fluorinated α-Al2O3(0001), with 5.1 terminal F and 5.1 bridging F per nm², recoil ejection of Al from the surface, kick along the outward normal to the Al atom, which has 5 Al-O and 1 Al-F bonds to the surface and lies 3.24 Å below the highest atom, 1.37 nm² cell at 0 K, one trajectory after a recoil of 24.94 eV | r²SCAN molecular dynamics | local moment μ_Al (within atomic spheres, t = 4.1 fs) 0.00 Bohr magnetons | local moment μ_Al (within atomic spheres, t = 8.49 fs) 0.00 Bohr magnetons | local moment μ_Al (within atomic spheres, t = 12.35 fs) 0.00 Bohr magnetons | local moment μ_Al (within atomic spheres, t = 17.22 fs) 0.00 Bohr magnetons | local moment μ_Al (within atomic spheres, t = 21.62 fs) 0.00 Bohr magnetons | local moment μ_Al (within atomic spheres, t = 27.46 fs) 0.31 Bohr magnetons